InSiAsS (space group R3m, #160) (carriers: electrons) was studied in HSE06, where its least vertical distance from the electrons' band to the next, near its edge, in HSE06 without spin-orbit coupling, up to 5 eV equals 0.46 eV.